First-principles data

SevenNet-l3i5 (machine-learned potential) run on rhombohedral CsAg2YCl6 [R-3] finished: formation energy = -1.57 eV per atom
DFT-PBEsol run on trigonal LiGaTe2 [P3m1] finished: formation energy = -0.42 eV per atom
PET-OMAD-S (machine-learned potential) run on trigonal Ca2MgTe3 [P-3m1] finished: formation energy = -1.38 eV per atom
DFT-PBEsol run on tetragonal LaMg2Cu2 [I4/mmm] finished: formation energy = -0.11 eV per atom
r2SCAN+D3(BJ)-ATM run on monoclinic SrNbF7 [P2_1/m] finished: formation energy = -3.74 eV per atom
DFT (LDA) run on rhombohedral ordered Cd0.75Zn0.25S [R3m] (remark: doubtful: it includes the strain energy of another functional's geometry) finished: formation energy = -0.69 eV per atom
DFT-r2SCAN run on orthorhombic ordered Na1.75Li0.25O [Imm2] finished: formation energy = -1.34 eV per atom
DFT (LDA) run on Ta4CO3 [Pm-3m] (remark: doubtful: it includes the strain energy of another functional's geometry) finished: formation energy = -1.17 eV per atom
vdW-DF3-opt2 run on trigonal Zr2TiHfN4 [P3m1] finished: formation energy = -1.89 eV per atom
r2SCAN+D3(BJ) run on trigonal ordered Cd0.125Mg0.875O [P3m1] finished: formation energy = -2.67 eV per atom
DFT-r2SCAN run on Hf2ZrPbO8 [I-4] finished: formation energy = -3.02 eV per atom
DFT-PBEsol run on tetragonal ordered Sc0.875Ga0.125N [P4/mmm] finished: formation energy = -1.81 eV per atom
DFT (LDA) run on orthorhombic Ti2NbCo6Ga3 [Immm] (remark: doubtful: it includes the strain energy of another functional's geometry) finished: formation energy = -0.51 eV per atom
r2SCAN+rVV10 run on rhombohedral Y2Ga2AlN5 [R-3m] finished: formation energy = -1.04 eV per atom
r2SCAN+SOC run on AuIn4 [Ccce] (remark: doubtful: it includes the strain energy of another functional's geometry) finished: formation energy = -0.17 eV per atom
optB88-vdW run on orthorhombic Ta2HfW3 [Cmmm] (remark: doubtful: it includes the strain energy of another functional's geometry) finished: formation energy = 0.02 eV per atom
DFT-HSE06 run on tetragonal TiPt2In [P4/mmm] finished: formation energy = -0.83 eV per atom
DFT-r2SCAN run on hexagonal YTiB4 [P6/mmm] finished: formation energy = -0.86 eV per atom
r2SCAN+D3(BJ) run on rhombohedral Mg4Zn4S5Se3 [R3m] (remark: doubtful: it includes the strain energy of another functional's geometry) finished: formation energy = -1.25 eV per atom
DFT-PBEsol run on monoclinic Mo3Si4Ge2 [C2] finished: formation energy = -0.43 eV per atom
revTPSS run on tetragonal HfZnAl2 [P4/mmm] finished: formation energy = -0.40 eV per atom
RPA@r2SCAN run on cubic TiRu2Ge [Fm-3m] finished: formation energy = -0.73 eV per atom
r2SCAN+D3(BJ) run on monoclinic NbSn2PtS8 [P2/m] finished: formation energy = -0.67 eV per atom
MACE-MPA-0 (machine-learned potential) run on monoclinic KInGe2O6 [C2/c] finished: formation energy = -1.87 eV per atom
DFT-HSE06 run on rhombohedral YTi3Al8 [R3m] finished: formation energy = -0.38 eV per atom
r2SCAN+rVV10 run on MoVSe2Te2 [P3m1] finished: formation energy = -0.56 eV per atom
DFT-HSE06 run on tetragonal Ti2WPd [P4/mmm] finished: formation energy = -0.38 eV per atom
PET-OMAD-S (machine-learned potential) run on trigonal ordered In0.5Ga0.5P [P3m1] finished: formation energy = -0.27 eV per atom
DFT-PBEsol run on Sb4AlN5 [I-4m2] (remark: doubtful: two programs disagree under PBEsol) finished: formation energy = 0.40 eV per atom
SG4 run on orthorhombic Pb7C3 [Imm2] finished: formation energy = 1.05 eV per atom
DFT-HSE06 run on orthorhombic Ga3AlSb2As2 [Pmm2] (remark: doubtful: it includes the strain energy of another functional's geometry) finished: formation energy = -0.34 eV per atom
DFT (LDA) run on tetragonal ZrMoIr6 [P4/mmm] (remark: doubtful: it includes the strain energy of another functional's geometry) finished: formation energy = -0.53 eV per atom